First-principles data

* bismuth oxyselenide (space group I4/mmm, No. 139), under uniaxial strain of -1% in the [100] direction: DFT-PBEsol strain energy 0.695 meV atom⁻¹, σ<sub>uniaxial</sub> (tensile > 0) -1.218 GPa
* MgCdZn<sub>2</sub>S<sub>3</sub>Se (space group Cm, No. 8): DFT (LDA) relative permittivity ε<sub>r</sub> (electronic contribution, averaged over directions) 5.985, directionally averaged long-wavelength refractive index 2.446
* Ga<sub>4</sub>SnAs<sub>2</sub>Se (space group I-42m, No. 121): DFT (r2SCAN) average volume per atom 24.8 Å3/atom
* silicon(IV) oxide (space group P6<sub>3</sub>22, No. 182), under uniaxial strain of +1.6% in the [0001] direction: PET-OMAD-S (machine-learned potential) lowest Γ-point phonon frequency excluding acoustic modes (imaginary reported as negative) 30.43 cm-1
* vanadium(IV) selenide (space group Pbca, No. 61): MACE-MPA-0 (machine-learned potential) lowest Γ-point phonon frequency excluding acoustic modes (imaginary reported as negative) 57.27 cm-1
* K<sub>3</sub>Cu<sub>3</sub>As<sub>2</sub> (potassium copper arsenide) (space group R-3m, No. 166): DFT (r2SCAN) static dielectric constant κ 11.3
* luzonite Cu<sub>3</sub>AsS<sub>4</sub>: PET-OMAD-S (machine-learned potential) (remark: without LO-TO splitting) ω<sub>max</sub>(Γ) 324 cm-1
* GaAl<sub>2</sub>N<sub>3</sub> (gallium aluminum nitride) (space group Immm, No. 71), under uniaxial strain of -1.6% in the [010] direction: DFT (r2SCAN) average volume per atom 8.6 Å3/atom
* Zr<sub>4</sub>CN<sub>3</sub> (space group Pm-3m, No. 221): MACE-MPA-0 (machine-learned potential) lowest Γ-point phonon frequency excluding acoustic modes (imaginary reported as negative) 150.0 cm-1
* Sr8CoIrAu2 (space group I4/mmm): DFT-PBEsol formation energy per atom -0.15 eV atom⁻¹
* AlPbO<sub>3</sub> (aluminum lead oxide) (space group P-31m, No. 162): PET-MAD-S 1.6 (machine-learned potential) average volume per atom 15.0 Å3/atom
* MgGeSb<sub>2</sub>O<sub>8</sub> (space group C2/m, No. 12): r2SCAN+rVV10 formation energy per atom -1.68 eV atom⁻¹
* Hg<sub>8</sub>S<sub>6</sub>TeSe (space group Pm, No. 6): r2SCAN+D3(BJ)-ATM formation energy per atom -0.24 eV atom⁻¹
* ScSbO<sub>4</sub> (space group Cmmm, No. 65), under uniaxial strain of -1.6% in the [010] direction: PET-OMat-S+D3(BJ) (machine-learned potential) strain energy 2.855 meV atom⁻¹, σ<sub>uniaxial</sub> (tensile > 0) -4.903 GPa
* Zn<sub>2</sub>SeTe (space group P3m1, No. 156): hybrid DFT (HSE06) computed VBM–CBM gap 1.45 eV; vs experimental value: ZnSe0.5Te0.5 (alloy, F-43m): band gap 2.12 eV
* Cd2SnO4 (space group Pbam): AK13 computed minimum direct band gap 1.734 eV